{"formula": "C8H4N8Tl2", "sg": "C2/c", "xc": "r2SCAN+rVV10", "shear modulus of elasticity [GPa]": 6.0, "Young's modulus E [GPa]": 16.6, "Poisson ratio": 0.37, "crystal density [g/cm³]": 3.91, "bulk modulus of elasticity [GPa]": 17.2, "universal anisotropy": 3.4}
{"formula": "LiPt7", "sg": "Fm-3m", "xc": "r2SCAN", "shear modulus of elasticity [GPa]": 83.1, "Young's modulus E [GPa]": 224, "Poisson ratio": 0.35, "crystal density [g/cm³]": 19.3, "bulk modulus of elasticity [GPa]": 242, "universal anisotropy": 0.27}
{"formula": "Fe₆Ge₂Si", "sg": "P-62m", "xc": "r2SCAN", "shear modulus of elasticity [GPa]": 67.7, "Young's modulus E [GPa]": 180, "Poisson ratio": 0.33, "crystal density [g/cm³]": 7.72, "bulk modulus of elasticity [GPa]": 172, "universal anisotropy": 0.43}
{"formula": "V₅W₄Rh", "sg": "P4/mmm", "xc": "r2SCAN", "shear modulus of elasticity [GPa]": 73.1, "Young's modulus E [GPa]": 200, "Poisson ratio": 0.37, "crystal density [g/cm³]": 12.7, "bulk modulus of elasticity [GPa]": 257, "universal anisotropy": 0.57}